DFT-r2SCAN run on hexagonal Au1 La3 Mg3 Ni2 (P-6), (10-10) face, treated as non-magnetic finished: surface energy per unit area = 0.93 J/m2